[r2SCAN and HSE06] CuGaAlO4 (space group P4122): strongest infrared line wavenumber = 643 1/cm, infrared intensity IIR of the strongest IR-active phonon = 896 km/mol, sum of infrared (IR) band intensities = 4637 km/mol, highest infrared-active longitudinal optical mode frequency = 802 1/cm